DFT results

1. C₅NbZr₅ (space group No. 12), Hf(Zr) (site 1 of 3), 1 in 15: vdW-DF2 density of states within about 0.4 eV of the Fermi level 0.346 states/eV per atom
2. Mg2Zn3STe4 (space group R3m): MS0 electron effective mass 0.14 electron masses
3. Au₄PtSc₅(110) (space group No. 123), 7.1 Å film: vdW-DF-cx (remark: doubtful) density of states within about 0.2 eV of the Fermi level 0.941 states/eV per atom
4. Ir2InGa (space group P4/mmm), (110) surface, 8.4 Å film: DFT (r2SCAN) surface energy 1.66 J/m²
5. CdCo₂F₆(10-10) (space group No. 162), 17.9 Å film: DFT (PBEsol) (remark: doubtful: the cells may be in different spin or electronic states, so their differences needn't come from the stated change) ionization energy 4.79 eV
6. HgS (mercury sulfide) (space group No. 136), (110)-oriented surface, 12.7 Å film: hybrid DFT (HSE06) calculated band gap 1.29 eV; vs experiment: bulk HgS (red HgS, P3121): band gap 2.1 eV
7. Al₄CaIrSi₂ (space group No. 123): hybrid DFT (HSE06) density of states within about 0.4 eV of the Fermi level 0.168 states/eV per atom
8. Ge₇Si₅Sn₂ (space group No. 119): DFT-LDA calculated gap between filled and empty levels 0.106 eV
9. GaIn₂Mg₆(10-10) (space group No. 189), 20.8 Å film: DFT-LDA (remark: doubtful: the k-mesh, or the interpolation on it, may be too coarse) density of states within about 0.2 eV of the Fermi level 0.307 states/eV per atom
10. Al₃CoNb₂ (space group No. 194): DFT (r2SCAN) volume 14.7 Å³ per atom
11. CSn₂Y₄(100) (space group No. 139), 4.7 Å film: DFT (r2SCAN) ionization energy 3.11 eV
12. V5GaAl2 (space group I4/mmm), (100) surface, 5.5 Å film: DFT (r2SCAN) work function 4.55 eV